formula, symmetry, functional, result
monoclinic Lu3O4, C2/m, r2SCAN+rVV10, density 10.14 g/cm³; energy above competing phases 59 meV/atom; cohesive energy 7.27 eV/atom
trigonal CsCr3O8, P-3, r2SCAN+U, density 3.53 g/cm³; energy above competing phases -26 meV/atom
hexagonal Sr2ZnCoO4, P63/mmc, r2SCAN+U, density 4.12 g/cm³; energy above competing phases 233 meV/atom
tetragonal Sc2Ir4PtBeB2, P4/mbm, r²SCAN, density 14.03 g/cm³; cohesive energy 6.70 eV/atom; states at Fermi level 0.184 per eV per atom